DFT results

formula & functional & remark & energy of substitutional Ta relative to the lowest-energy Ta configuration there [eV] & energy of the Ta–vacancy complex on Rh sites above the most stable Ta configuration there [eV] & interstitial or interstitialcy Ta defect energy, with the most stable Ta state there as zero [eV] \\
\hline
Ta diffusion in fcc Rh along the Σ3 (112) symmetric tilt grain boundary with tilt axis [1-10] & DFT (r2SCAN) & this method missed its lab check & 0.00 & 1.41 & 2.83 \\